Calculated properties

Pd₂Cu₉Au in P4/mmm, 197Au Mössbauer spectrum / DFT-r2SCAN / ΔEQ(Au) -0.15 mm/s
Ca₄NiAu in C2/c, 197Au Mössbauer spectrum / DFT-r2SCAN / ΔEQ(Au) 0.76 mm/s / Vzz at the Au nucleus 7.03 ×10²¹ V/m² / ηQ(Au) 0.29